At the G0W0 from r2SCAN (with r2SCAN's spin-orbit coupling added) level, KSbO₂ in C2/c, no. 15 shows a theoretical least direct gap by G0W0 with spin-orbit coupling of 3.77 eV and a theoretical excess of the least direct gap over the band gap by G0W0 with spin-orbit coupling of 0.00 eV.
According to G0W0 from r2SCAN (with r2SCAN's spin-orbit coupling added), TlMoO₂(PO₄) in Fddd, no. 70 has a theoretical least direct gap by G0W0 with spin-orbit coupling of 5.07 eV and a theoretical excess of the least direct gap over the band gap by G0W0 with spin-orbit coupling of 0.02 eV.
At the G0W0 from r2SCAN (with r2SCAN's spin-orbit coupling added) level, RbBiCl₄ in P2/c, no. 13 shows a theoretical least direct gap by G0W0 with spin-orbit coupling of 5.14 eV and a theoretical excess of the least direct gap over the band gap by G0W0 with spin-orbit coupling of 0.19 eV.